DFT results

At the DFT-r2SCAN level, La$_{8}$Zn$_{7}$C$_{8}$As (space group #8) shows a mean atomic volume of 20.2 Å3/atom. At the DFT-r2SCAN level, Gd2VO4(AsO4) (space group I-4m2) shows a mean atomic volume of 13.7 Å3/atom. At the DFT-r2SCAN level, Ca2BiO2(AsO4) (space group Cmc21) shows a ρ of 5.20 g/cm3, an E$_{hull}$ (compound itself excluded from the hull) of -28 meV atom⁻¹ and a cohesive energy of 4.94 eV per atom. At the DFT-r2SCAN level, Ti6Ge5 (space group Ibam) shows a shear elastic modulus of 93 GPa and an E of 227 GPa.